Calculated properties

AgInTe$_2$ (Cmmm) by r2SCAN+rVV10 -> density 5.61 g cm⁻³, energy above the convex hull of competing phases 60 meV/atom, cohesive energy (E$_{coh}$) 2.97 eV per atom; vs expt.: AgInTe2 (I-42d): cohesive energy 2.68 eV per atom (mass spectrometry); AgInTe2 (chalcopyrite, I-42d): density 6.08 g/cm³
Er$_2$RhPd (P4/mmm) by DFT (r2SCAN) -> density 11.40 g cm⁻³, energy above the convex hull of competing phases 21 meV/atom, N(E$_F$) 0.47 per eV per atom
RbTl4F5 (I4/m) by r2SCAN+rVV10 -> density 7.82 g cm⁻³, energy above the convex hull of competing phases 48 meV/atom, cohesive energy (E$_{coh}$) 3.49 eV per atom
CuAu-ordered CuInS$_2$ by r2SCAN+rVV10 -> density 4.81 g cm⁻³, energy above the convex hull of competing phases -32 meV/atom, cohesive energy (E$_{coh}$) 3.87 eV per atom; vs expt.: CuInS2 (roquesite, I-42d): density 4.8 g/cm³ (given as specific gravity)
M'-YTaO$_4$ by DFT-PBE -> density 7.34 g cm⁻³, energy above the convex hull of competing phases -56 meV/atom, cohesive energy (E$_{coh}$) 7.40 eV per atom; vs expt.: YTaO4 (M' monoclinic, P2/c): density 7.55 g/cm³ (lightly doped phosphor)
BaPtPbF (P4/nmm) by DFT (r2SCAN) -> density 9.35 g cm⁻³, energy above the convex hull of competing phases 154 meV/atom, cohesive energy (E$_{coh}$) 4.68 eV per atom, N(E$_F$) 0.28 per eV per atom
Hg$_3$AsS$_4$Cl (P6$_3$mc) by r2SCAN+rVV10 -> density 6.43 g cm⁻³, energy above the convex hull of competing phases 6 meV/atom, cohesive energy (E$_{coh}$) 2.44 eV per atom
Fe5Co3 (R-3m) by DFT (r2SCAN) -> density 8.31 g cm⁻³, energy above the convex hull of competing phases 2 meV/atom, cohesive energy (E$_{coh}$) 4.87 eV per atom, N(E$_F$) 0.24 per eV per atom
Sr$_2$CuPdO$_4$ (P2$_1$/m) by r2SCAN+rVV10 -> density 5.86 g cm⁻³, energy above the convex hull of competing phases 65 meV/atom, cohesive energy (E$_{coh}$) 4.89 eV per atom
BaSiP$_2$ (C2/c) by r2SCAN+rVV10 -> density 3.80 g cm⁻³, energy above the convex hull of competing phases 55 meV/atom, cohesive energy (E$_{coh}$) 4.37 eV per atom
FrAgAt$_2$ (I4/mcm) by r2SCAN+rVV10 -> density 7.30 g cm⁻³, energy above the convex hull of competing phases 21 meV/atom
KMoF$_4$ (P2$_1$/c) by r2SCAN+U -> density 3.59 g cm⁻³
CaIn2Te4 (I-4) by DFT (r2SCAN) -> density 4.66 g cm⁻³, cohesive energy (E$_{coh}$) 3.08 eV per atom
LiMnGe (P63/mmc) by DFT (r2SCAN) -> density 4.84 g cm⁻³, energy above the convex hull of competing phases -17 meV/atom, cohesive energy (E$_{coh}$) 3.20 eV per atom, N(E$_F$) 0.21 per eV per atom
Li$_2$PbCl$_6$ (P-31c) by r2SCAN+rVV10 -> density 3.58 g cm⁻³, energy above the convex hull of competing phases 42 meV/atom, cohesive energy (E$_{coh}$) 3.02 eV per atom
Lu$_2$I$_2$BrCl$_3$ (C2) by r2SCAN+rVV10 -> density 3.71 g cm⁻³, energy above the convex hull of competing phases 50 meV/atom, cohesive energy (E$_{coh}$) 4.30 eV per atom
MgFe$_4$Al$_8$ (I4/mmm) by DFT (r2SCAN) -> density 4.13 g cm⁻³, cohesive energy (E$_{coh}$) 4.00 eV per atom, N(E$_F$) 0.425 per eV per atom
BaPt4Ge12 (Im-3) by DFT (r2SCAN) -> density 8.97 g cm⁻³, energy above the convex hull of competing phases 11 meV/atom, cohesive energy (E$_{coh}$) 4.56 eV per atom, N(E$_F$) 0.51 per eV per atom
rhombohedral RbGeI3 (R3m) by DFT (r2SCAN) -> density 4.05 g cm⁻³, cohesive energy (E$_{coh}$) 2.55 eV per atom
MnZrW$_2$I$_{12}$ (P2/m) by r2SCAN+U+rVV10 -> density 5.58 g cm⁻³
NbMo$_3$Mn$_3$ (P-6m2) by r2SCAN+rVV10 -> density 8.94 g cm⁻³, energy above the convex hull of competing phases 105 meV/atom, cohesive energy (E$_{coh}$) 4.97 eV per atom, N(E$_F$) 0.64 per eV per atom
MgO (F-43m) by r2SCAN+U -> density 2.82 g cm⁻³; vs expt.: MgO (Fm-3m): density 3.58 g/cm³ (Irtran 5)
ordered CsI$_{0.5}$Br$_{2.5}$ (P2$_1$/m) by r2SCAN+rVV10 -> density 4.24 g cm⁻³, energy above the convex hull of competing phases -2 meV/atom, cohesive energy (E$_{coh}$) 2.42 eV per atom
K$_2$Ca$_3$Ge$_8$ (C2/m) by DFT (r2SCAN) -> density 3.54 g cm⁻³, cohesive energy (E$_{coh}$) 3.40 eV per atom
Ba$_2$SbTe (C2/m) by DFT (r2SCAN) -> density 5.16 g cm⁻³, energy above the convex hull of competing phases 37 meV/atom, cohesive energy (E$_{coh}$) 3.86 eV per atom
Rb$_2$AgVS$_4$ (Fddd) by r2SCAN+rVV10 -> density 3.46 g cm⁻³, energy above the convex hull of competing phases -33 meV/atom, cohesive energy (E$_{coh}$) 3.88 eV per atom
Sr$_2$WO$_5$ (C2/m) by DFT (r2SCAN) -> density 6.73 g cm⁻³, energy above the convex hull of competing phases -9 meV/atom, cohesive energy (E$_{coh}$) 6.19 eV per atom
RbNaLu$_2$Se$_4$ (R-3m) by r2SCAN+rVV10 -> density 6.08 g cm⁻³, energy above the convex hull of competing phases 2 meV/atom, cohesive energy (E$_{coh}$) 4.69 eV per atom
CdCoO$_3$ (Pnma) by DFT (r2SCAN) -> density 7.32 g cm⁻³, energy above the convex hull of competing phases 149 meV/atom, cohesive energy (E$_{coh}$) 3.91 eV per atom
V$_2$SeBr$_2$ (P-3m1) by r2SCAN+rVV10 -> density 5.02 g cm⁻³, cohesive energy (E$_{coh}$) 4.25 eV per atom
Lu2Co2AlSi3 (Cm) by DFT (LDA) -> density 8.28 g cm⁻³, N(E$_F$) 0.24 per eV per atom
TlLuSe$_2$ (R-3m) by r2SCAN+rVV10 -> density 8.09 g cm⁻³, energy above the convex hull of competing phases -74 meV/atom, cohesive energy (E$_{coh}$) 4.61 eV per atom